[transition-state theory on r2SCAN+rVV10 (no better than guessing on published processes)] Pt(111) (clean) vs. a-HfO2 (6.7 OH nm⁻²), initial uptake of MoO2Cl2 after the inhibitor 3-hexyne (100 Pa; a full layer wherever it stays), precursor at 10 Pa (remark: this method missed its lab check on sticking probabilities; first steps on ideal surfaces, not a film's selectivity; one patch of a glass that a learned potential made; the limits are for a further step that takes 1 s or no time; this approach missed its lab check on selectivity; uptake on Pt(111) is rough): lower bound on log10 of the ratio of uptake rates, Pt(111) to HfO2, at 250 °C = -26.8, lower bound on log10 of the ratio of uptake rates, Pt(111) to HfO2, at 400 °C = -24.7, lower bound on log10 of the ratio of uptake rates, Pt(111) to HfO2, at 550 °C = -23.2, upper end of the range of log10(rate on Pt(111) / rate on HfO2) for uptake at 250 °C = -18.5, upper end of the range of log10(rate on Pt(111) / rate on HfO2) for uptake at 400 °C = -15.4, upper end of the range of log10(rate on Pt(111) / rate on HfO2) for uptake at 550 °C = -13.3